Computed values

[r2SCAN meta-GGA] Hf2TaC3 in I4/mmm: density of states within about 0.2 eV of the Fermi energy = 0.197 states/eV per atom
[GW (G0W0@PBE)] Nb2O5 (niobium pentoxide) in P2/m: calculated direct band gap = 3.506 eV [experiment: Nb2O5 (orthorhombic, Pbam): band gap 3.5 eV]